First-principles data

compound; space group; method; volume [Å³ per atom]
NiPdP4; P2/c; r²SCAN+rVV10; 15.6